Simulation summary

crystal  symmetry  case  method  remark  ²⁷Al isotropic hyperfine coupling constant [MHz]  ²⁷Al anisotropic hyperfine constant b (A∥ = a + 2b) [MHz]
wurtzite AlN  P63mc  Ca on Al's site next to Ca on Al's site, charge 0, spin 1, about C1 symmetry, nucleus: Al with 4 N at 1.86 to 1.90 Å, 3.81 Å from the atom with the most spin  DD-PBE0 on HSE06 geometries  the isotropic part lacks core polarization  -13.3  0.37